Sc₃Pd₂Al₃Ga (P-6) by MACE-MPA-0 (machine-learned potential) → atomic volume 18.0 Å³/atom